First-principles data

formula & system & method & remark & O K-edge absorption onset at a cross section of 0.25 Mb [eV] & O K-edge absorption centroid position in the 528–548 eV window [eV] & O K-edge XANES peak energy (peak 1 of 3) [eV] & O K-edge absorption peak energy (2nd of 3 peaks) [eV] & O K-edge XAS peak energy E_peak (3rd of 3) [eV] \\
\hline
amorphous In-Ga-Zn oxide (In:Ga:Zn = 2:3:1) & O atom (neighbours Ga at 1.85 Å (which has 4 O), In at 2.09 Å (5 O), In at 2.14 Å (4 O); 2.57 Å from the defect) at an O vacancy (charge +2; the missing O was bonded to 3 In; nearest metals In at 2.2 Å, In at 2.4 Å, In at 2.7 Å, Ga at 2.8 Å and Zn at 3.3 Å), 1 eV broadening, energy scale calibrated to ZnO's measured peak & r2SCAN with a full core hole & such values missed their lab check; a learned potential made the glass & 531.94 & 538.28 & 533.0 & 537.1 & 540.3 \\